Calculated properties

With r2SCAN+rVV10, we obtain for LaCuSnTeSe2 [Cmcm] a field gradient Vzz (Se) of 6.55 ×10²¹ V/m² and a field gradient's asymmetry (Se) of 0.65.
With r2SCAN, we obtain for CaScAlSiO6 [P21/c] a field gradient Vzz (Ca) of 4.03 ×10²¹ V/m², a field gradient's asymmetry (Ca) of 0.60, a quadrupole coupling size (Ca) of 3.98 MHz, a highest NQR line (Ca) of 0.820 MHz, a field gradient Vzz (Sc) of 0.85 ×10²¹ V/m² and a field gradient's asymmetry (Sc) of 0.43.
With r2SCAN+rVV10, we obtain for C7H5Br2NS [P21/c] a field gradient Vzz (N) of -6.53 ×10²¹ V/m², a field gradient's asymmetry (N) of 0.46, a quadrupole coupling size (N) of 3.23 MHz, a highest NQR line (N) of 2.79 MHz, a field gradient Vzz (S) of -18.2 ×10²¹ V/m² and a field gradient's asymmetry (S) of 0.74.
With r2SCAN+rVV10, we obtain for Bi2S2ICl [Pmm2] a field gradient Vzz (I) of -35.7 ×10²¹ V/m², a field gradient's asymmetry (I) of 0.36, a quadrupole coupling size (I) of 593 MHz, a highest NQR line (I) of 174 MHz, a field gradient Vzz (Cl) of -8.40 ×10²¹ V/m² and a field gradient's asymmetry (Cl) of 0.39.
With r2SCAN, we obtain for Sc5Si2Se2 [Cmce] a field gradient Vzz (Si) of 2.66 ×10²¹ V/m², a field gradient's asymmetry (Si) of 0.00, a field gradient Vzz (Se) of -1.61 ×10²¹ V/m² and a field gradient's asymmetry (Se) of 0.48.
Calculations on GePN3 [P21] with r2SCAN yield a field gradient Vzz (Ge) of -12.5 ×10²¹ V/m², a field gradient's asymmetry (Ge) of 0.44, a quadrupole coupling size (Ge) of 59.4 MHz, a highest NQR line (Ge) of 9.75 MHz, a field gradient Vzz (P) of -5.18 ×10²¹ V/m² and a field gradient's asymmetry (P) of 0.36.
Calculations on C12H34Gd2N2O26P4 [P-1] with r2SCAN+rVV10 yield a field gradient Vzz (N) of -3.52 ×10²¹ V/m², a field gradient's asymmetry (N) of 0.29, a quadrupole coupling size (N) of 1.74 MHz, a highest NQR line (N) of 1.43 MHz, a field gradient Vzz (Gd) of 10.8 ×10²¹ V/m² and a field gradient's asymmetry (Gd) of 0.45.
Calculations on Cs3RbAu2P2 [Pm] with r2SCAN+rVV10 yield a field gradient Vzz (Rb) of -2.82 ×10²¹ V/m², a field gradient's asymmetry (Rb) of 0.64, a quadrupole coupling size (Rb) of 9.09 MHz and a highest NQR line (Rb) of 4.85 MHz.